1. heavily Al-doped diamond (Fd-3m, doping concentration 1.4 × 10²¹ cm⁻³, 0.781% of C lattice sites), periodic array of neutral dopants, at the undoped r2SCAN lattice, no spin-orbit coupling: LAK on r2SCAN geometries (remark: not checked against measurements; its carriers are neither clearly free nor bound) shift of the conduction band minimum on doping, referenced to the host atomic cores 0.039 eV, Bloch spectral weight of the CB edge 96 %, Al-projected weight of the conduction-band edge 1.3 %, conduction-band-edge spin splitting ΔE<sub>c</sub> (minority − majority) 0.010 eV
2. bare Ru(0001), C atom (bonded to 3 H and N; one of 4 alike) of intact adsorbed W(NtBu)2(NMe2)2, coverage 0.63 per nm²: r2SCAN ΔSCF on r2SCAN+rVV10 geometries (remark: its lab check passed, but had no case like this; partly dissociated, with a bond stretched by over 18%; at best metastable, as a reacted form is lower) BE(C 1s) relative to the Fermi edge with single-line experimental calibration 285.27 eV
3. the gas-phase protolysis GeCl2(OCH3)2 + CH3OH → GeCl(OCH3)3 + HCl: transition-state theory with Eckart tunneling on CCSD(T)//ωB97X-D3(BJ) (remark: the same calculation in ωB97M-V missed its lab check on rates; its basis overbinds saddles with such heavy atoms, so the barrier is probably too low) log10 rate constant (cm3 molecule-1 s-1, 100 °C, high-P limit) -23.0, log10 rate constant (cm3 molecule-1 s-1, 200 °C, high-P limit) -21.2, log10 rate constant (cm3 molecule-1 s-1, 300 °C, high-P limit) -20.1, log10 rate constant (cm3 molecule-1 s-1, 400 °C, high-P limit) -19.2
4. NiSi<sub>2</sub> (nickel disilicide) (Fm-3m), Pt randomly substituted for Ni, 2.9 per 100 lattice sites, or 9% of the Ni sites: DFT-PBEsol typical d<sub>NN</sub>(Pt–Pt) 3.90 Å, typical nearest-neighbor distance from Pt to Ni 3.82 Å, typical nearest-neighbor distance from Pt to Si 2.45 Å, typical d<sub>NN</sub>(Ni–Ni) 3.79 Å, typical nearest-neighbor distance from Ni to Si 2.32 Å, typical d<sub>NN</sub>(Si–Si) 2.64 Å